First-principles data

Formula, Space group, Case, Functional, Work function [eV]
Li5Mg2Ag5, C2/m, (30-1) surface, DFT (r2SCAN), 3.41